tetragonal Sc-Ir-Sn compound ScIr4Sn6 (space group I-42m); r2SCAN; N(EF) 0.29 per eV per atom
tetragonal barium gold aluminum germanide (BaAu4Al8Ge) (space group P4mm); r2SCAN; N(EF) 0.27 per eV per atom
Sc3Co7Al2 (space group R-3m); r2SCAN; N(EF) 0.71 per eV per atom
Ba7Bi3O2 (space group I4/mmm); r2SCAN+rVV10; N(EF) 0.38 per eV per atom